When the gas-phase dissociation Ru(allyl)I(CO)2⁺ → Ru(allyl)I(CO)⁺ + CO is calculated with ωB97M-V//ωB97X-D3(BJ) (remark: not checked against measurements), the energy change on dissociation at 0 K is 1.39 eV.
We ran transition-state theory on optB88-vdW//r2SCAN+rVV10 on tricarbonyl(2,3-dimethylbutadiene)ruthenium adsorbed on a full inhibitor layer of butanal (bound by butanal → C4H7O* + ½ H2; 5.6 per nm²), less one molecule per cell, on clean (100) surface of TiN (1.78 nm² surface unit cell, gas-phase pressure of 10 Pa) (remark: not checked against measurements; its electronic state is in doubt; with estimated vibrations) and found that its log₁₀ of the equilibrium fractional surface coverage of the undissociated molecule at 250 °C, reactions excluded is -7.6.
We ran r2SCAN-D4//ωB97X-D3(BJ) on the gas-phase dissociative ionization e⁻ + WEtCl5 → WCl5 + C2H5⁺ + 2 e⁻ (remark: not checked against measurements) and found that its 0 K thermochemical threshold energy is 9.21 eV.
We ran RPBE on the Σ85 (13 1 0)[001] symmetric tilt grain boundary in bcc Mo (remark: the same calculation in r2SCAN missed its lab check; may depend on the cell's size) and found that its grain boundary formation energy is 1.172 J m-2.
We ran r2SCAN-D4//ωB97X-D3(BJ) on gaseous WH2F⁻ (quintet, anion of: fluorodihydridotungsten) (remark: the singlet is spin-contaminated, so the true gap may differ much) and found that its electronic energy of the singlet state with respect to the quintet state is 0.52 eV.
We ran transition-state theory on r2SCAN+rVV10 on the reaction O-H* + MoCl5 → O-MoCl4* + HCl at a full inhibitor layer of butanoic acid (bound by nPrCOOH + OH* → C4H7O2* + H2O; 4.5 per nm²) on a-Al2O3 with a surface OH coverage of 7.2 per nm² (1.11 nm² surface unit cell, gas-phase pressure of 10 Pa) (remark: not checked against measurements; from a constrained structure, not a true saddle; one patch of a glass that a learned potential made; the final products' energy is unknown; the slab has a lower form; with estimated vibrations) and found that its log10 of the net rate per site in s⁻¹ at 250 °C, ignoring competing reactions is -32.7, its log10 of the net rate per site in s⁻¹ at 400 °C, ignoring competing reactions is -26.0 and its log10 of the net rate per site in s⁻¹ at 550 °C, ignoring competing reactions is -21.7.
We ran DD-PBE0 on a single N2 molecule in an interstitial position in amorphous 1:1 In-Ga oxide (at a site beside a void where it rests at charge 0 as an N2 molecule, with N bonded to In at 2.44 Å, and N bonded to In at 2.47 Å, Fermi level at the conduction band minimum, against N2 gas) (remark: a learned potential made the glass; not checked against measurements; without dispersion; one site in one model; includes a lasting rearrangement of the glass) and found that its defect formation energy, q = 0 is 2.29 eV.
We ran ωB97M(2)//PBE0-D3(BJ) on gaseous [WMe5]2 and found that its singlet–triplet gap, E(triplet) − E(singlet) is 80.7 kJ mol⁻¹.
When H2 adsorbed on a full inhibitor layer of butylphosphonic acid (bound by BuPO3H2 + OH* → PC4H10O3* + H2O; 3.3 per nm²) on a-HfO2 with a surface OH coverage of 6.7 per nm² (in-plane cell area 1.19 nm²) is calculated with transition-state theory on optB88-vdW//r2SCAN+rVV10 (remark: r2SCAN+rVV10 missed its lab check on layers' densities and losses; one patch of a glass that a learned potential made), the log10 of the molecular desorption rate constant in s⁻¹ at 150 °C is 11.8, the log10 of the molecular desorption rate constant in s⁻¹ at 250 °C is 11.6, the log10 of the molecular desorption rate constant in s⁻¹ at 350 °C is 11.5 and the log10 of the molecular desorption rate constant in s⁻¹ at 450 °C is 11.5.
When F⁻ production by DEA to gas-phase RuO3F with RuO3 as the neutral fragment is calculated with PBE0-D3(BJ)//ωB97X-D3(BJ) (remark: not checked against measurements), the 0 K thermochemical threshold energy is -0.13 eV.
When the reaction Ir(acac)(CO)2* → Ir(CO)2* + acac* on Si-terminated IrSi(011) (axes b < a < c) (acac: acetylacetonate) is calculated with harmonic transition-state theory on r2SCAN+rVV10//rev-vdW-DF2 (remark: the same calculation in rev-vdW-DF2 missed its lab check on barriers), the log10 of the forward rate constant in s⁻¹ at 200 °C is 11.1, the log10 of the forward rate constant in s⁻¹ at 300 °C is 11.6, the log10 of the forward rate constant in s⁻¹ at 400 °C is 12.0, the lg(k_rev/s⁻¹) at 300 °C, site-normalised, unit coverages is 0.0 and the common logarithm of the reaction probability per molecule striking the surface from the gas at 300 °C is 0.0.
We ran HSE06 (partly with r2SCAN force constants) + T-matrix and Boltzmann transport on a Be-for-B substitution in BN (boron nitride) (space group No. 216) (q = -1, without phonon-carrier scattering) (remark: the same calculation in r2SCAN missed its lab check on dopants that give free carriers; the defect's scattering is probably a little low) and found that its lattice contribution to the thermal conductivity at 300 K with 1 × 10¹⁷ defects per cm³ is 905 W m⁻¹ K⁻¹, its k_L (300 K, defect conc. 1e18 cm⁻³) is 903 W m⁻¹ K⁻¹, its lattice thermal conductivity (LTC) with 1 × 10^19 defects/cm^3 at T = 300 K is 889 W m⁻¹ K⁻¹, its lattice thermal conductivity at 300 K for a defect concentration of 1 × 10²⁰ cm⁻³ is 779 W m⁻¹ K⁻¹ and its 300 K lattice thermal conductivity at a defect density of 1E21 cm-3 is 459 W m⁻¹ K⁻¹.
We ran r2SCAN on an O atom (bonded to 3 In; 2.80 Å from the defect) at an O vacancy (charge +2; the missing O was bonded to 3 In and 1 Ga; nearest metals Ga at 2.2 Å, In at 2.2 Å, In at 2.3 Å, In at 2.6 Å and Ga at 3.4 Å) in amorphous-phase InGaZnO4 (remark: such values missed their lab check; a learned potential made the glass) and found that its C_Q(¹⁷O) is 4.80 MHz and its EFG asymmetry parameter η is 0.19.
When the reaction HCO* → CO* + H* on Al/Ni-terminated NiAl(110) is calculated with harmonic transition-state theory on RPBE//rev-vdW-DF2, the log10 of the forward rate constant in s⁻¹ at 200 °C is 7.5, the log10 of the forward rate constant in s⁻¹ at 300 °C is 8.6, the log10 of the forward rate constant in s⁻¹ at 400 °C is 9.4 and the lg(k_rev/s⁻¹) at 300 °C, site-normalised, unit coverages is 1.1.
We ran a collision-limit estimate on PBE0-D3(BJ) on the gas-phase reaction TaF5(NMe3) → TaF5 + NMe3 (remark: not checked against measurements) and found that its log10(k∞,max/s⁻¹) at 200 °C is 4.1, its log10(k∞,max/s⁻¹) at 300 °C is 6.5 and its log10(k∞,max/s⁻¹) at 400 °C is 8.1.
We ran PBEsol ΔSCF on r2SCAN geometries on a F-for-O substitution adjacent to a Mg-for-Ti substitution in anatase titanium dioxide (space group No. 141) (charge -1, atom: F with 2 Ti at 2.07 Å, 1 Mg at 2.09 Å and 2 O at 2.52 to 2.53 Å, part of the defect) (remark: such values missed their lab check, which had only other elements) and found that its F 1s XPS chemical shift vs. F on the O site (q = +1) is -0.24 eV.
When a Ga atom (bonded to 5 O; 2.38 Å from the defect) at an O vacancy (charge +2; the missing O was bonded to 4 In; nearest metals In at 2.4 Å, Ga at 2.4 Å, In at 2.6 Å, In at 2.7 Å and In at 2.7 Å) in a-InGaZnO (In:Ga:Zn = 3:1:1) is calculated with LAK on r2SCAN geometries (remark: such values missed their lab check; a learned potential made the glass; the structure isn't a minimum in HSE06), the ⁷¹Ga C_Q is 10.4 MHz.
We ran r2SCAN+rVV10 on the reaction Si-O + H2O → Si-OH + H-O of one molecule with one Si-O bond in vitreous Na2Si2O5 (at one 1.57 Å bond picked for a low transition state, with the attacked Si bonded to 4 O, and the leaving O to 1 Si and 3 Na at angles of 119°, 119° and 120° to the bond, at the transition state) (remark: a learned potential made the glass; other bonds change too; the attacked bond doesn't fully break) and found that its Bader charge on the attacked Si atom is 3.25 e, its net atomic charge of the leaving O from Bader analysis is -1.52 e, its Bader charge of the oxygen from the molecule is -1.37 e and its QTAIM charge of the transferred H atom is 0.65 e.
We ran PBEsol on r2SCAN geometries on the model's 2 O atoms bonded to two Hf and two Ti in the amorphous HfO2 in a stack of TiN(001)–amorphous HfO2–TiN(001) junction with O added at an areal density of 5.2 nm⁻² (remark: atoms' shifts narrowly missed their lab check; one small model of the interface; the stack has a lower, rebuilt form; the shift's zero is unsure by a few tenths of an eV) and found that its average initial-state O 1s core-level shift relative to the mean line in amorphous HfO2 3 to 5.5 Å from the metal is 0.39 eV, its minimum initial-state contribution to the O 1s binding-energy shift, measured from the mean line 3 to 5.5 Å into the amorphous HfO2 from the metal is 0.38 eV and its O 1s ΔBE (initial state, max) vs. the a-HfO2 average at 3–5.5 Å from the metal is 0.40 eV.
When polar orthorhombic Pca2₁ Hf0.5Zr0.5O2 with a proton bound to O at the 180° domain wall on (100) (for a defect in the +1 charge state on the 3-fold oxygen site at (0.25, 0.75, 0.25) of the nonpolar parent cell, one per 51 Å² of wall, cation layers alternating along c, tetragonal distortion unreversed, polar layers in registry, wall advancing without O leaving its cation tetrahedron) is calculated with r2SCAN on r2SCAN+rVV10 geometries (remark: not checked against measurements; the fixed cell favours places midway through a step; depends on the cell's width; a lower path may be missing; uncorrected for its images' field, which can attract the wall), the E_a for the wall step through the defect, easier direction is 0.590 eV, the domain-wall step barrier through the defect, harder direction is 0.652 eV, the ΔE_barrier for the DW to pass the defect, overall, easier direction is 0.652 eV and the maximum cumulative energy rise as the domain wall passes the defect, harder direction is 0.656 eV.
When crystalline InAs (F-43m) containing 6.25 Be_In impurities per hundred In sites (1.1×10²¹ cm⁻³) (periodically repeated neutral impurity, at the pure host's r2SCAN+rVV10 lattice constants, SOC not included) is calculated with TASK on r2SCAN geometries (remark: not checked against measurements), the penetration of the Fermi level into the valence band is 0.280 eV and the conduction band minimum relative to the Fermi level is 0.999 eV.
When gaseous Si(iBu)Cl2 (name: dichloro(isobutyl)silicon) is calculated with ωB97X-D3(BJ), the Si–C interatomic distance (central atom to ligand) is 1.872 angstrom, the Si–Cl interatomic distance (central atom to ligand) is 2.059 angstrom, the smallest ∠(C–Si–Cl) is 108 degrees, the ∠(C–Si–Cl)_max is 109 degrees and the ∠Cl–Si–Cl is 108 degrees.
When trigonal strontium digermanide is calculated with PBEsol + Boltzmann transport with electron-phonon scattering (remark: the same calculation in r2SCAN missed its lab check on Hall coefficients for a constant mean free path; so anisotropic that a polycrystal's value can lie far from the mean), the ordinary R_H (B ∥ a, B → 0, 295 K) is 41.8 ×10⁻¹⁰ m³/C, the ordinary Hall coefficient R_0 in the low-field limit (T = 295 K, H ∥ c, negative for electrons) is 27.0 ×10⁻¹⁰ m³/C, the ordinary R_H at 295 K (low-field limit, directional average, negative if electron-like) is 36.9 ×10⁻¹⁰ m³/C and the phonon-limited μ_H at 295 K (from directional averages) is 83 cm²/Vs.
We ran LAK ΔSCF on r2SCAN geometries on an O atom (neighbours Zn at 1.88 Å (which has 4 O), Zn at 2.04 Å (4 O), In at 2.12 Å (6 O), Zn at 2.14 Å (5 O)) in amorphous In-Ga-Zn oxide (In:Ga:Zn = 1:1:2) (defect-free, quenched sample 6) (remark: not checked against measurements; a learned potential made the glass) and found that its O 1s binding energy relative to the average for oxygen in the defect-free film is 0.01 eV.